Calculated properties

a-InGaZnO4 (low density, 4.75 g/cc), In atom (neighbours O at 1.97, 2.03, 2.08 and 2.22 Å; nearest metal Zn at 2.90 Å; 2.39 Å from the defect) at an O vacancy holding two H (charge +1; as two H on metals; the missing O was bonded to 2 In and 1 Ga; nearest metals Ga at 1.7 Å, In at 2.0 Å, In at 2.4 Å, Ga at 3.3 Å and Zn at 3.9 Å) / HSE06 on r2SCAN geometries (remark: a learned potential made the glass; the structure isn't a minimum in HSE06; this form is never the stable one in HSE06) / net s spin on the atom (in its PAW sphere): -0.002 electrons / net p spin on the atom (in its PAW sphere): -0.003 electrons / net d spin on the atom (in its PAW sphere): -0.001 electrons
Bi(OtBu)3 adsorbed on α-cristobalite SiO2(101) with 4.9 single silanols per nm², coverage 0.61 per nm², intact / r2SCAN+rVV10 / shortest hydrogen bond (O-H···O, from the surface's H to the acceptor): 1.63 Å / largest change in Bi-O bond length on adsorption: 0.074 Å / largest change in C-O bond length on adsorption: 0.022 Å